{"formula": "EuCu2Al3", "sg": "P6/mmm", "xc": "r²SCAN", "density [g/cm³]": 5.78, "energy above competing phases [meV/atom]": -35, "cohesive energy [eV/atom]": 3.87, "states at Fermi level [per eV per atom]": 0.46}
{"formula": "K2TeI2Cl4", "sg": "I4/m", "xc": "r2SCAN+rVV10", "density [g/cm³]": 3.37, "energy above competing phases [meV/atom]": 20, "cohesive energy [eV/atom]": 2.67}
{"formula": "pyrite-type CdSe2", "sg": "Pa-3", "xc": "r2SCAN+rVV10", "density [g/cm³]": 6.14, "energy above competing phases [meV/atom]": 18, "cohesive energy [eV/atom]": 2.71}
{"formula": "ordered CdTe0.25Se0.5S0.25", "sg": "I-42m", "xc": "r2SCAN+rVV10", "density [g/cm³]": 5.51, "energy above competing phases [meV/atom]": 11, "cohesive energy [eV/atom]": 2.70}